We ran r2SCAN+U+rVV10 fit to orders, mean field on Rb2NiFeCl6 (space group P4/mmm) and found that its molecular-field Néel point (fit to ordered spin states) is 393 K. When WCl4 (space group Fdd2, #43) (transition: Néel) is calculated with r2SCAN+U+rVV10 fit to orders, the molecular-field Néel point (fit to ordered spin states) is 83 K, the Curie–Weiss temperature ΘCW from exchange parameters fitted to magnetic orderings is -99 K, the magnon bandwidth W from a fit to the energies of magnetic configurations is 22 meV and the spin-wave velocity (total-energy mapping) is 9.4 km/s.